First-principles data

single adatom of Ti at a step of type A (square microfacet) on Al(111) / transition-state theory on r2SCAN+rVV10 (remark: this method missed its lab check on barriers; the adatom is metastable, as it's lower once it enters or rearranges the surface) / rate constant k(25 °C) per path for terrace hops: 1.5e+10 s⁻¹ / rate constant k(100 °C) per path for terrace hops: 4.4e+10 s⁻¹ / rate constant k(250 °C) per path for terrace hops: 1.5e+11 s⁻¹
single adatom of Pt at a step of type A (square microfacet) on Rh(111) / transition-state theory on RPBE with PBEsol's prefactor (remark: the same calculation in r2SCAN+rVV10 missed its lab check on barriers) / rate constant k(25 °C) per path for terrace hops: 2e+09 s⁻¹ / rate constant k(100 °C) per path for terrace hops: 7.5e+09 s⁻¹ / rate constant k(250 °C) per path for terrace hops: 3.4e+10 s⁻¹